Calculated properties

With HSE06-D3//r2SCAN+rVV10, we obtain for Zr(NEtMe)4 adsorbed on amorphous SiO2 with 4.1 Si-CH3 per nm² (non-dissociative adsorption, θ = 0.69 nm⁻²) (remark: not checked against measurements; one small patch, and a learned potential made the glass) an E_ads (negative for stable adsorption) of -1.03 eV.
With rev-vdW-DF2//r2SCAN+rVV10, we obtain for W(NtBu)2(NMe2)2 adsorbed on hydroxylated hexagonal La2O3(0001), with 10.0 OH per nm² (non-dissociative adsorption, θ = 0.83 nm⁻²) (remark: not checked against measurements; one of several forms of this termination; the surface is metastable, as it has a lower form; a bond of the surface opens) an E_ads (negative for stable adsorption) of -1.07 eV.
Calculations on Si2H6 adsorbed on β-Si3N4(0001) with 6.0 F and 6.0 NH per nm² (coverage 0.67 per nm², intact) with r2SCAN+rVV10 (remark: not checked against measurements) yield an E_ads (negative for stable adsorption) of -0.36 eV.
With r2SCAN+rVV10 in VASP, we obtain for NO adsorbed on bare Si(100), with buckled dimers (p(2×2)) (coverage 0.85 per nm², intact) (remark: this method missed its lab check) an E_ads (negative for stable adsorption) of -2.23 eV.
Calculations on NF3 adsorption on fluorinated rutile-phase TiO2(110) (5.2 F_t and 5.2 F_br per nm²) (non-dissociative adsorption, θ = 0.87 nm⁻²) with HSE06-D3//r2SCAN+rVV10 (remark: not checked against measurements; depends on the slab's thickness; the surface is metastable, as it has a lower form) yield an E_ads (negative for stable adsorption) of -0.14 eV.
With RPBE-D3//r2SCAN+rVV10, we obtain for Hf(MeCp)2Me(OMe) adsorbed on amorphous HfO2 with 6.7 OH per nm² (coverage 0.42 per nm², intact) (remark: not checked against measurements; one small patch, and a learned potential made the glass) an E_ads (negative for stable adsorption) of -1.47 eV.
Calculations on ZrCl4 on 1L h-BN, free-standing (non-dissociative adsorption, θ = 0.74 nm⁻²) with RPBE-D3//r2SCAN+rVV10 (remark: not checked against measurements) yield an E_ads (negative for stable adsorption) of -0.40 eV.
With RPBE//rev-vdW-DF2, we obtain for atomic F adsorbed on Al-terminated RuAl(100) precovered with 9.3 Al per nm² (in-plane cell area 1.07 nm²) (remark: the same calculation in rev-vdW-DF2 missed its lab check on clean surfaces) an adsorption energy (negative values indicate binding) of -5.14 eV and an adsorption energy relative to that on the clean surface (positive = destabilized) of 0.42 eV.
With HSE06-D3//r2SCAN+rVV10, we obtain for the C2H4/monoclinic ZrO2(-111) adsorption system, bare surface (non-dissociative adsorption, θ = 0.75 nm⁻²) an E_ads (negative for stable adsorption) of -0.66 eV.
Calculations on IrO3 adsorbed on Ir(111) with RPBE//rev-vdW-DF2 (remark: the same calculation in rev-vdW-DF2 missed its lab check) yield an adsorption energy (negative values indicate binding) of -1.93 eV and a formation energy relative to Ir(s), H2O(g) and H2(g) of 4.04 eV.
Calculations on TiCp2Cl2 adsorbed on hydroxylated α-Al2O3(0001), with 15.3 bridging OH per nm² (coverage 0.73 per nm², intact) with RPBE-D3//r2SCAN+rVV10 (remark: not checked against measurements) yield an E_ads (negative for stable adsorption) of -1.02 eV.
With RPBE-D3//r2SCAN+rVV10, we obtain for F2 on free-standing graphene (non-dissociative adsorption, θ = 0.77 nm⁻²) (remark: not checked against measurements; at best metastable, as a reacted form is lower in r2SCAN+rVV10) an E_ads (negative for stable adsorption) of -0.37 eV.
With r2SCAN+rVV10, we obtain for CO adsorbed on a free monolayer of MoS2 (coverage 0.72 per nm², intact) (remark: not checked against measurements) an E_ads (negative for stable adsorption) of -0.10 eV.
With rev-vdW-DF2, we obtain for CH3OH adsorbed on Si-terminated MnP-type RhSi(011) (axes b < a < c) (remark: this method missed its lab check) an adsorption energy (negative values indicate binding) of -0.90 eV and a formation energy E_f with respect to gaseous CH4, H2O and H2 of 0.28 eV.
With rev-vdW-DF2//r2SCAN+rVV10, we obtain for HCOOH adsorbed on bare bixbyite Y2O3(111) (coverage 0.52 per nm², intact) (remark: at best metastable, as a reacted form is lower in r2SCAN+rVV10) an E_ads (negative for stable adsorption) of -1.39 eV.
Calculations on H2S adsorbed on zinc-blende ZnS(110), with one H2S for each top Zn, a third of them split into SH and H (non-dissociative adsorption, θ = 0.82 nm⁻²) with rev-vdW-DF2//r2SCAN+rVV10 (remark: not checked against measurements) yield an E_ads (negative for stable adsorption) of -0.27 eV.